First-principles data

At the r2SCAN+U level, MgNiP2O7 in P-1 shows an average volume of magnesium atoms by Bader partitioning of 5.2 Å3, an average volume of nickel atoms by Bader partitioning of 9.9 Å3, an average volume of phosphorus atoms by Bader partitioning of 2.7 Å3 and an average volume of oxygen atoms by Bader partitioning of 14.3 Å3.

At the DFT-r2SCAN level, MgPtGe in F-43m, #216 shows an average volume of magnesium atoms by Bader partitioning of 5.8 Å3, an average volume of platinum atoms by Bader partitioning of 29.2 Å3 and an average volume of germanium atoms by Bader partitioning of 20.0 Å3.

According to r2SCAN+U+rVV10, RbCoIrCl6 in C2, #5 has an average volume of rubidium atoms by Bader partitioning of 28.4 Å3, an average volume of cobalt atoms by Bader partitioning of 10.6 Å3, an average volume of iridium atoms by Bader partitioning of 14.8 Å3 and an average volume of chlorine atoms by Bader partitioning of 28.2 Å3.

According to DFT-r2SCAN, YZrZn3 in Cmcm, #63 has an average volume of yttrium atoms by Bader partitioning of 16.1 Å3, an average volume of zirconium atoms by Bader partitioning of 18.2 Å3 and an average volume of zinc atoms by Bader partitioning of 21.0 Å3.